First-principles data

compound & space group & case & method & calculated band gap [eV] \\
\hline
TiTa & Cmmm & under biaxial strain of -0.5% in the (010) plane & DFT-LDA & 0.0 \\